Calculated properties

Pt5PbSi (space group P4/mmm)
functional: r2SCAN
minimum over directions of the r2SCAN phonon-limited resistivity ρ at 300 K: 18.28 μΩ·cm

orthorhombic Cs3LiAg2Te3 (space group #38)
functional: r²SCAN+rVV10
V/N: 36.7 Å^3/atom

tetragonal Tl2CdSe2 (space group #122)
functional: HSE06
calculated band gap Eg: 1.30 eV

Ir2BeGe2 (space group P-3m1), element: Ge
functional: PBEsol, harmonic
single-axis r.m.s. vibration amplitude of germanium at 298 K calculated with the PBEsol functional: 0.075 angstrom

monoclinic Ba2AcN2I (space group #7)
functional: r²SCAN, of the electrons alone, at long wavelengths
refr. index: 2.481
birefringence magnitude: 0.099

cubic GdMgFeH6 (space group #216)
functional: r2SCAN
mass density: 5.33 g/cc
formation energy with respect to competing phases: 65 meV atom⁻¹
cohesive energy: 3.11 eV per atom
density of states at the Fermi energy: 0.11 per eV per atom

Tl2AcAgTe3 (space group R3m)
functional: r²SCAN, of the electrons alone, at long wavelengths
birefringence magnitude: 0.164
refr. index: 3.026

rhombohedral CaHgO2 (space group #166)
functional: r²SCAN+rVV10
maximum eigenvalue of the hole effective-mass tensor: 2.33 m0
vertical energy spacing from the valence band edge to the next band below: 0.00 eV
smallest splitting between the lowest and next conduction bands near the conduction band minimum: 2.27 eV
smallest separation ΔE_min to the next band for near-edge hole states: 0.00 eV
splitting between the spin-up and spin-down conduction band minima: 0.00 eV
splitting between the spin-up and spin-down valence band maxima: 0.00 eV

monoclinic CuSe2Br (space group #14)
functional: r²SCAN+rVV10
mass density: 5.00 g/cc
formation energy with respect to competing phases: -23 meV atom⁻¹
cohesive energy: 2.99 eV per atom

elpasolite Rb2NaScF6
functional: r²SCAN+rVV10
mass density: 3.81 g/cc
formation energy with respect to competing phases: -46 meV atom⁻¹
cohesive energy: 4.87 eV per atom

trigonal Li2PbS2 (space group #164)
functional: HSE06
calculated Eg (direct): 2.58 eV

CaAuZn (space group Pnma)
functional: r²SCAN+rVV10
V/N: 20.7 Å^3/atom

ThPd5 (space group C2/m)
functional: r2SCAN
V/N: 17.3 Å^3/atom

monoclinic LiBF4 (space group #11)
functional: r2SCAN
mass density: 2.36 g/cc
cohesive energy: 5.01 eV per atom
measured: LiBF4 (P3121): density 1.967 g/cm³

orthorhombic Ba2LaVO6 (space group #36)
functional: PBEsol
mass density: 5.20 g/cc

HgMnS2 (space group P-4m2)
functional: HSE06
calculated Eg (direct): 2.00 eV

orthorhombic Ag2Nb4O11 (space group #35)
functional: at 0 K, r²SCAN
maximum clamped Pockels coefficient r^S: 33.59 pm/V
largest product of refractive index cubed and clamped Pockels coefficient: 440.9 pm/V
clamped (n³r/ε)_max with ε along the field: 13.24 pm/V

SrPt (space group Cmcm)
functional: r²SCAN+rVV10
formation energy from the elements: -0.82 eV per atom

scheelite-type KIO4
functional: r2SCAN
formation energy from the elements: -0.76 eV per atom
measured: formation enthalpy -467.2 kJ/mol (298 K)

cubic Li3NbS4 (space group #221)
functional: r2SCAN
magnetization M: 0.05 μB per atom

tetragonal HfPt5Si (space group #123)
functional: PBEsol
V/N: 15.6 Å^3/atom

YPtN (space group F-43m)
functional: HSE06 with spin-orbit coupling
SOC-included electronic gap at the HSE06 level: 0.00 eV
E_inv (HSE06, negative for inverted bands): -3.31 eV
HSE06 topological band gap: 0.00 eV

rhombohedral ThHgAsP (space group #160)
functional: HSE06
V/N: 33.1 Å^3/atom

tetragonal CaV2O6 (space group #139)
functional: r2SCAN
calculated band gap Eg: 0.87 eV